Calculated properties

PBEsol+DMFT gives Hf2S5SeV [Cm, #8] (at 3 GPa) a largest lasting moment of a d shell in the paramagnet of 1.125 μB, a largest instantaneous moment of a d shell of 1.977 μB and a mass enhancement of the quasiparticles of 1.993.
PBEsol+DMFT predicts that Co4Fe [R-3m, #166] has a largest lasting moment of a d shell in the paramagnet of 1.298 μB, a largest instantaneous moment of a d shell of 2.184 μB and a mass enhancement of the quasiparticles of 2.154.